Ca12Zn6Sn (Im-3) by r2SCAN => electronic DOS at the Fermi energy 0.51 per eV per atom
Cs3As2Cl9 (P-3m1) by r²SCAN+rVV10 => m<sub>h</sub>* (ab plane) 1.9 m₀, effective mass of holes in the c direction 0.63 m₀
monoclinic SrMg<sub>11</sub>Ni (C2/m, #12) by r2SCAN => modulus of the nickel nuclear quadrupole coupling e²Qq/h 3.77 MHz, maximum nickel nuclear quadrupole resonance (NQR) frequency 1.91 MHz
Li2Ti2RhIrGa2 (P-4m2) by r2SCAN => 4s-projected electron count per Ga site in the occupied bands 1.2, centre of gravity of the occupied Ga 4s states with respect to the Fermi energy -6.90 eV, 4p-projected electron count per Ga site in the occupied bands 2.7, centre of gravity of the occupied Ga 4p states with respect to the Fermi energy -2.70 eV
tetragonal La<sub>2</sub>Cu<sub>3</sub>GaSn<sub>4</sub> (P-4m2, #115) by r2SCAN => reflectivity at 450 nm 57 %, reflectivity at 550 nm 57 %, reflectivity at 633 nm 58 %, reflectivity at 650 nm 58 %
triclinic Li<sub>2</sub>La<sub>3</sub>AmSb<sub>2</sub>O<sub>12</sub> (P1, #1) by r2SCAN => depth of the other spin channel's band edge below the valence band maximum 1.74 eV, conduction band edge splitting ΔE<sub>c</sub> between spin channels 2.41 eV
Sr2As (I4/mmm) by r²SCAN+rVV10 => average Bader charge of Sr 1.19 e, average Bader charge of As -2.11 e
triclinic Mo<sub>3</sub>O<sub>4</sub>(PO<sub>4</sub>)<sub>3</sub> (P-1, #2) by r²SCAN+U => J<sub>s</sub> 0.039 T
tetragonal Ag<sub>2</sub>CdGeTe<sub>4</sub> (I-42m, #121) by r²SCAN+rVV10 => shear modulus G 13.4 GPa, Young's modulus 36.6 GPa, Poisson's ratio 0.37, ρ 5.98 g cm⁻³, bulk modulus B 46.0 GPa, A^U 0.85
monoclinic sodium metaplumbate (C2/m, #12) by r2SCAN => hull distance 0.0 meV atom⁻¹, atomization energy per atom 3.74 eV atom⁻¹, ρ 6.41 g cm⁻³, formation enthalpy with spin-orbit coupling -1.454 eV atom⁻¹; vs experiment: Na2PbO3 (phase not stated): formation enthalpy = -205 kcal/mol (298 K)
monoclinic RuAsSe (P2<sub>1</sub>/c, #14) by r2SCAN => band gap pressure coefficient 6.3 meV/GPa, theoretical hydrostatic deformation potential of the gap (dE_g/dlnV) -0.95 eV, theoretical slope of the minimum direct gap vs. ln(V/V<sub>0</sub>) -1.34 eV, bulk modulus B 149 GPa
monoclinic MnRhPd<sub>6</sub> (C2/m, #12) by r2SCAN => average Bader charge of Mn 0.97 e, average Bader charge of Rh 0.12 e, average Bader charge of Pd -0.18 e